Calculated properties

r²SCAN predicts that IrPbSn3 in Aem2 has a mean interatomic distance between lead and its 2 nearest neighbouring atoms of 2.903 Å.